vdW-DF3-opt1 run on tetragonal LaCoGa6 [P4/mmm], In on the Ga site (next to 2 Co and 3 Ga), 1 of 24 replaced (remark: doubtful: it includes the strain energy of another functional's geometry) finished: substitution energy E_sub = 0.49 eV
HSE06 run on cubic barium disilicide, Al on the Si site, 1 of 32 replaced finished: substitution energy E_sub = 0.31 eV
r2SCAN+SOC run on monoclinic Sc4NS [C2/m], P on the S site, 1 of 6 replaced (remark: doubtful: it includes the strain energy of another functional's geometry) finished: substitution energy E_sub = 1.01 eV
PET-OMat-S (machine-learned potential) run on tetragonal Ti2GeO6 [P42/mnm], Bi on the Ti site, 1 of 8 replaced finished: substitution energy E_sub = 7.10 eV
r2SCAN run on orthorhombic Hf4BN2 [Cmcm], P on the N site, 1 of 12 replaced finished: substitution energy E_sub = 2.59 eV
PET-OMat-S (machine-learned potential) run on tetragonal Zn5SSe2Te2 [I-4m2], Sb on the Zn site (next to 4 Te), 1 of 15 replaced finished: substitution energy E_sub = 2.49 eV
PBEsol run on orthorhombic Ti2Sn [Cmcm], In on the Sn site, 1 of 12 replaced finished: substitution energy E_sub = 0.64 eV
r2SCAN run on cubic FeCoNiAl [F-43m], Ir on the Co site, 1 of 8 replaced (remark: doubtful) finished: substitution energy E_sub = -0.30 eV
PBEsol run on orthorhombic SnGeSi6 [Pmm2], P on the Ge site, 1 of 4 replaced (remark: doubtful) finished: substitution energy E_sub = 0.13 eV
HSE06 run on trirutile WV2O6, As on the vanadium site, 1 of 8 replaced finished: substitution energy E_sub = 5.28 eV
r2SCAN run on zeta-Fe2N-type ditungsten carbide, vanadium on the W site, 1 of 16 replaced finished: substitution energy E_sub = -1.17 eV
HSE06 run on CeFe2P2 [I4/mmm], La substituting for Ce, 1 in 5 (remark: doubtful: it includes the strain energy of another functional's geometry) finished: substitution energy E_sub = 0.63 eV
N12 run on orthorhombic molybdenum triiodide (MoI3) [Pmmn], Br on the I site (site 2 of 4), 1 of 24 replaced (remark: doubtful: it includes the strain energy of another functional's geometry) finished: substitution energy E_sub = -0.41 eV
OFR2 run on tr6-calcium disilicide, Sr on the Ca site, 1 of 8 replaced (remark: doubtful: it includes the strain energy of another functional's geometry) finished: substitution energy E_sub = 0.10 eV
r2SCAN run on Sr4PBiO [I4mm], Sb substituting for Bi, 1 in 5 finished: substitution energy E_sub = -0.36 eV
vdW-DF run on HfGeO4 [I41/a], Ir substituting for Hf, 1 in 10 (remark: doubtful: it includes the strain energy of another functional's geometry) finished: substitution energy E_sub = 11.31 eV
r2SCAN run on C15 NbCo2, Ga on the Co site, 1 of 16 replaced finished: substitution energy E_sub = -0.97 eV
HSE06 run on hexagonal Sc3GeN2 [P63/mmc], C on the N site, 1 of 12 replaced finished: substitution energy E_sub = 2.40 eV
MACE-MPA-0 (machine-learned potential) run on alpha-tin [Fd-3m], Ni on a lattice site, 1 of 32 replaced finished: substitution energy E_sub = 0.37 eV
PBEsol run on orthorhombic Rb2LiVS4 [Fddd], Sn on the vanadium site, 1 of 4 replaced finished: substitution energy E_sub = 3.01 eV
optB88-vdW run on hexagonal Hf5Si3 [P63/mcm], vanadium on the Si site, 1 of 12 replaced (remark: doubtful: it includes the strain energy of another functional's geometry) finished: substitution energy E_sub = 2.51 eV
r2SCAN+D3(BJ)-ATM run on cubic SiC2N4 [Pn-3m], Mo on the Si site, 1 of 8 replaced finished: substitution energy E_sub = 3.42 eV
PBEsol run on InB2P2As [P3m1], Sb substituting for As, 1 in 4 finished: substitution energy E_sub = 0.77 eV
PBEsol run on monoclinic ZnSnAsSb [Cc], Ga on the Zn site, 1 of 8 replaced (remark: doubtful) finished: substitution energy E_sub = 0.21 eV